DFT results

ordered Cs0.5K1.5Ag2TiTe4 in Amm2 by DFT (r2SCAN) -> electron effective mass m* 1.02 m_0